Crystal & Space group & System & Method & Volume [Å³/atom] \\
\hline
MgZnSi2N4 & Pc & +2% biaxial strain in the (001) plane & DFT-PBE & 11.0 \\